DFT-HSE06 run on V_Si near the interface of Si0.5Ge0.5 grown pseudomorphically on Si(001), 2.0 Å into the Si from interface 1, at a site bonded to 4 Si (remark: one site in one model) finished: shortest distance across the vacancy, Si-Si (charge state 0) = 2.90 Å